Computed values

[HSE06 with spin–orbit coupling] BiSiTe3 [R-3, #148], free carriers (electrons): highest power factor over relaxation time (with a coefficient of at least 100 microvolt per K, 300 K) = 2.2 ×10¹⁰ W/(m K² s), highest power factor over relaxation time (with a coefficient of at least 100 microvolt per K, 600 K) = 9.9 ×10¹⁰ W/(m K² s)
[HSE06 with spin–orbit coupling] CdZnGe2P4 [I-4, #82]: undoped Seebeck coefficient with scattering by density of states (900 K) = -687 μV/K
[r2SCAN+rVV10] Ba2Bi2O2Te3 [C2/m, #12], temp. 600 K: median speed (heat carriers along the best direction) = 1.2 km/s, median lifetime (heat carriers along the best direction) = 3.3 ps
[HSE06] Ag2SiS3 [P2_1/c, #14], silver 3d5/2 core state: binding energy from the valence band top = 365.07 eV
[HSE06 with spin–orbit coupling] Ag2CdSiTe3S [Cm]: undoped Seebeck coefficient (600 K) = -517 μV/K, undoped Seebeck coefficient (900 K) = -352 μV/K
[HSE06 with spin–orbit coupling] CuAlSeS [Cc, #9], hole transport: Seebeck coefficient at 300 K (doping 1e+18 per cm³) = 481 μV/K, Seebeck coefficient at 300 K (doping 1e+19 per cm³) = 288 μV/K, Seebeck coefficient at 300 K (doping 1e+20 per cm³) = 132 μV/K, Seebeck coefficient at 300 K (doping 1e+21 per cm³) = 76 μV/K
[r2SCAN with spin–orbit coupling] ThGeO4 [I41/amd], electrons: Seebeck coefficient at 900 K (doping 1e+18 per cm³) = -564 μV/K, Seebeck coefficient at 900 K (doping 1e+19 per cm³) = -366 μV/K, Seebeck coefficient at 900 K (doping 1e+20 per cm³) = -181 μV/K, Seebeck coefficient at 900 K (doping 1e+21 per cm³) = -56 μV/K
[r2SCAN with spin–orbit coupling] ZnIn2SnP4 [I-42m, #121], free carriers (electrons): Seebeck coefficient at 900 K (doping 1e+18 per cm³) = -400 μV/K, Seebeck coefficient at 900 K (doping 1e+19 per cm³) = -233 μV/K, Seebeck coefficient at 900 K (doping 1e+20 per cm³) = -149 μV/K